We ran MGGAC on B2 MnNi (space group Pm-3m) and found that its magnetization M is 2.43 Bohr magnetons per atom.

When NiCo<sub>3</sub> (space group #139) is calculated with PET-OMat-S (machine-learned potential), the formation energy is 0.00 eV/atom.

We ran r²SCAN on half-Heusler CoVGe and found that its lowest ω<sub>opt</sub>(Γ) (< 0 if imaginary) is 257.2 cm-1.

When Pt (space group Fm-3m) (-2.4% uniaxial strain along [001]) is calculated with LAK, the density of electronic states g(E) within roughly 0.2 eV on either side of the Fermi level is 1.847 states/eV per atom, the mean carrier speed at the Fermi energy is 4.024 10⁵ m/s, the energy relative to the unstrained structure is 1.414 meV atom⁻¹ and the uniaxial stress (tension positive) is -1.586 GPa.

We ran PET-OMat-S (machine-learned potential) on GaHgTiMg (space group #47) and found that its lowest ω<sub>opt</sub>(Γ) (< 0 if imaginary) is 81.47 cm-1.

We ran TASK on GeFBr (space group #11) (remark: doubtful) and found that its hole effective mass (harmonic mean over directions) is 0.594 m0.

We ran PBEsol on Ba2UCoO6 (space group Fm-3m) and found that its magnetization M is 0.30 Bohr magnetons per atom.

When Al<sub>2</sub>CoPt<sub>2</sub>MnTi<sub>2</sub> (space group #21) (ordered variant in P-4m2) is calculated with PBEsol, the density of electronic states g(E) within roughly 0.4 eV on either side of the Fermi level is 0.653 states/eV per atom, the spin polarisation in the vicinity of the Fermi level is -10.60 % and the largest atomic spin magnetic moment is 1.017 μB.

When InSbP<sub>2</sub>O<sub>8</sub> (space group #12) is calculated with SevenNet-0 (machine-learned potential), the lowest ω<sub>opt</sub>(Γ) (< 0 if imaginary) is -34.29 cm-1.

We ran PET-MAD-S 1.6 (machine-learned potential) on GaZnAg<sub>6</sub> (space group #123) and found that its lowest ω<sub>opt</sub>(Γ) (< 0 if imaginary) is 68.52 cm-1.

When alamosite (PbSiO<sub>3</sub>) is calculated with r²SCAN, the lowest ω<sub>opt</sub>(Γ) (< 0 if imaginary) is 26.18 cm-1.

When RuLaBa<sub>2</sub>O<sub>6</sub> (space group #148) (uniaxially strained by -0.8% along [1-100]) is calculated with HSE06, the lattice parameter c is 14.72 Å, the ρ is 6.540 g/cm^3, the mean nearest-neighbour (NN) spacing is 2.149 Å, the min. O–1NN distance is 1.950 Å, the maximum distance from O to its first-shell neighbors is 1.950 Å and the mean ε<sub>trans</sub> is 0.377 %.